Simulation summary

According to DFT (LDA), a neutral O vacancy in InAuO₂ in R3̄m (28-atom supercell, elemental reference states) (remark: doubtful: it includes the strain energy of another functional's geometry) has a defect formation energy of 3.19 eV.